Computed values

ScRhIrSn [I-4m2]; r2SCAN; Sn-site Vzz 0.93 ×10²¹ V/m²; tin electric field gradient (EFG) asymmetry parameter 0.00
BiHfO6Sb [No. 163]; r2SCAN; O-site Vzz 7.68 ×10²¹ V/m²; oxygen electric field gradient (EFG) asymmetry parameter 0.61; magnitude of CQ(O) 4.75 MHz; highest O NQR frequency 1.34 MHz
Pd2ScZr [No. 123]; r2SCAN; Sc-site Vzz 1.12 ×10²¹ V/m²; scandium electric field gradient (EFG) asymmetry parameter 0.00; magnitude of CQ(Sc) 5.96 MHz; highest Sc NQR frequency 1.28 MHz; Zr-site Vzz -0.84 ×10²¹ V/m²; zirconium electric field gradient (EFG) asymmetry parameter 0.00
B2Cr2Si [No. 65]; r2SCAN; B-site Vzz 0.53 ×10²¹ V/m²; boron electric field gradient (EFG) asymmetry parameter 0.11; magnitude of CQ(B) 0.516 MHz; highest B NQR frequency 0.258 MHz